Simulation summary

Compound  Symmetry  Method  Result  measured
ThMn2Si2  I4/mmm  DFT (r2SCAN)  mass density 7.48 g/cm³; signed distance to the hull of all other phases (positive above) -98 meV/atom; cohesive energy 4.98 eV atom⁻¹; density of states at the Fermi energy 0.36 per eV per atom  -
ZrRh3Ge2  Pmc21  DFT (r2SCAN)  mass density 9.68 g/cm³; signed distance to the hull of all other phases (positive above) 71 meV/atom; cohesive energy 5.70 eV atom⁻¹; density of states at the Fermi energy 0.46 per eV per atom  -
tetragonal La2MnSb4  #115  r²SCAN+rVV10  mass density 6.68 g/cm³; signed distance to the hull of all other phases (positive above) 36 meV/atom; cohesive energy 4.22 eV atom⁻¹; density of states at the Fermi energy 0.33 per eV per atom  -
tetragonal Cu2GaAlS4  #82  DFT (r2SCAN)  mass density 3.96 g/cm³; signed distance to the hull of all other phases (positive above) 1 meV/atom; cohesive energy 4.09 eV atom⁻¹  -
K3BiCd2O6  C2/m  DFT (r2SCAN)  mass density 5.87 g/cm³; signed distance to the hull of all other phases (positive above) -52 meV/atom; cohesive energy 3.43 eV atom⁻¹  -
rhombohedral Ag6PdF12  #148  DFT (r2SCAN)  mass density 5.85 g/cm³; signed distance to the hull of all other phases (positive above) 3 meV/atom; cohesive energy 3.02 eV atom⁻¹; density of states at the Fermi energy 0.42 per eV per atom  -
Sr7GaTi6Ir2O24  P1  DFT (r2SCAN)  mass density 6.04 g/cm³; signed distance to the hull of all other phases (positive above) 68 meV/atom; cohesive energy 6.09 eV atom⁻¹  -
Ag2CdGeS4  Pna21  r²SCAN+rVV10  mass density 4.84 g/cm³; signed distance to the hull of all other phases (positive above) -12 meV/atom; cohesive energy 3.44 eV atom⁻¹  density = 4.827 g/cm³ (orthorhombic, Pna2_1, X-ray density)
rhombohedral CaMgS2  #166  DFT (r2SCAN)  mass density 2.63 g/cm³; signed distance to the hull of all other phases (positive above) 28 meV/atom; cohesive energy 4.47 eV atom⁻¹  -
tetragonal Hf2AgCd  #99  DFT (r2SCAN)  mass density 11.73 g/cm³; signed distance to the hull of all other phases (positive above) -13 meV/atom; density of states at the Fermi energy 0.28 per eV per atom  -
tetragonal Y5AsTe4  #139  r²SCAN+rVV10  mass density 6.09 g/cm³; signed distance to the hull of all other phases (positive above) 35 meV/atom; cohesive energy 5.11 eV atom⁻¹; density of states at the Fermi energy 0.40 per eV per atom  -
ZnZrNb2O8  P2  DFT (r2SCAN)  mass density 5.59 g/cm³; signed distance to the hull of all other phases (positive above) 17 meV/atom; cohesive energy 6.47 eV atom⁻¹  -